Simulation summary

clean Ta-terminated θ-TaN(0001), ordered monolayer of the thiol C18H38S (R-SH → RS* + ½ H2, R = octadecyl), 3.84 molecules per nm², 2 per cell; BEEF-vdW on rev-vdW-DF2 geometries (remark: not checked against measurements; the uncoated surface has a lower, rebuilt form); grafting energy per molecule from the vapour onto the ungrafted surface (favourable when negative): -3.63 eV
unpassivated (101̄0) face of wurtzite ZnO, ordered monolayer of the phosphonic acid C11H25O4P (R-PO(OH)2 → RPO3H* + H*, R = 11-hydroxyundecyl, H* on a surface anion), 3.98 molecules per nm², 2 per cell; rev-vdW-DF2 (remark: not checked against measurements; a proton has passed between the heads, so the equation gives their average form); grafting energy per molecule from the vapour onto the ungrafted surface (favourable when negative): -3.79 eV; monolayer formation energy per unit area from the uncoated surface and the gas (negative if favourable): -15.1 eV/nm²
bare rutile GeO2(110), ordered monolayer of the thiol C10H5F17S (R-SH → RS* + H*, R = 1H,1H,2H,2H-perfluorodecyl, H* on a surface anion), 2.24 molecules per nm², 2 per cell; BEEF-vdW on rev-vdW-DF2 geometries (remark: not checked against measurements; sensitive to the slab's thickness); grafting energy per molecule from the vapour onto the ungrafted surface (favourable when negative): -1.92 eV
bare monoclinic ZrO2(-111), ordered monolayer of the thiol C7H8S (R-SH → RS* + H*, R = benzyl, H* on a surface anion), 2.25 molecules per nm², 1 per cell; rev-vdW-DF2 (remark: not checked against measurements); grafting energy per molecule from the vapour onto the ungrafted surface (favourable when negative): -1.89 eV; monolayer formation energy per unit area from the uncoated surface and the gas (negative if favourable): -4.3 eV/nm²
4H-SiC(0001) with one OH on every top-layer Si atom, ordered monolayer of the silanetriol C7H10O3Si (O-H* + R-Si(OH)3 → O-Si(OH)2R* + H2O, R = benzyl), 3.49 molecules per nm², 2 per cell; optB88-vdW on rev-vdW-DF2 geometries (remark: not checked against measurements; on the hexagonally stacked one of this polytype's two terraces; the silanes aren't cross-linked); grafting energy per molecule from the vapour onto the ungrafted surface (favourable when negative): -1.03 eV
clean h-La₂O₃(0001) surface, ordered monolayer of the thiol C6H6S (R-SH → RS* + H*, R = phenyl, H* on a surface anion), 4.99 molecules per nm², 2 per cell; optB88-vdW on rev-vdW-DF2 geometries (remark: not checked against measurements; includes a rearrangement of the surface); grafting energy per molecule from the vapour onto the ungrafted surface (favourable when negative): -1.46 eV
bare (001) surface of the monoclinic polymorph of HfO₂, ordered monolayer of the thiol C6HF5S (R-SH → RS* + H*, R = pentafluorophenyl, H* on a surface anion), 1.9 molecules per nm², 1 per cell; BEEF-vdW on rev-vdW-DF2 geometries (remark: not checked against measurements; the surface may rebuild to a lower form; the reference surface relaxed to a lower form); grafting energy per molecule from the vapour onto the ungrafted surface (favourable when negative): -1.66 eV
bare Cu(110) surface, ordered monolayer of the phosphonic acid C12H27O3P (R-PO(OH)2 → RPO3H* + ½ H2, R = dodecyl), 4.46 molecules per nm², 2 per cell; optB88-vdW on rev-vdW-DF2 geometries (remark: not checked against measurements; a thicker slab binds a little more weakly); grafting energy per molecule from the vapour onto the ungrafted surface (favourable when negative): -3.45 eV